Calculations on Ta3S2 (space group Aem2) with HSE yield a calculated Eg (with SOC) of 0.00 eV.